Calculated properties

Formula, Space group, Method, Computed Eg [eV]
KBeB3O6, R3, HSE06 hybrid DFT, 7.26